When V_O in a-InGaZnO4 (cooling rate 3 K/ps) (168-atom sample no. 6) is calculated with HSE06 + transition-state theory with r2SCAN prefactors (remark: a learned potential made the glass; not checked against measurements), the activation energy of the defect's diffusivity (charge +2, 100 to 400 °C) is 1.43 eV and the log10 of the diffusivity's Arrhenius prefactor in cm²/s (charge +2, 100 to 400 °C) is -1.4.